InGaZnO₄ (P2/m), vacancy on the Ga sublattice next to Ga-site Sn, Ga and Zn ordered in rows, charge -1, spin 1/2, about C1 symmetry, nucleus: Zn with 4 O at 1.91 to 1.98 Å, 2.3 Å from the atom with the most spin by DD-PBE0 on HSE06 geometries (remark: this charge is never the stable one) -> quadrupole coupling eQVzz/h of ⁶⁷Zn -9.98 MHz, net spin on the atom (in its Voronoi cell) 0.016 electrons
(101) surface of α-cristobalite SiO₂ with a single-silanol density of 4.9 nm⁻², C atom (in C4H9AlO; bonded to 3 H and C; one of 2 alike) of the adsorbed product of the step O-AlMe(OiPr)* + H → O-Al(OiPr)(CH2)* + H2 (earlier: AlMe2(OiPr) monomer binds at O-H and loses Me as CH4), surface coverage 0.61 nm⁻² by PBEsol ΔSCF on r²SCAN+rVV10 geometries (remark: not checked against measurements; the product may have lower forms) -> core-level C 1s binding-energy shift (relative to C bonded to 3 H and C in gaseous AlMe2(OiPr)) -0.44 eV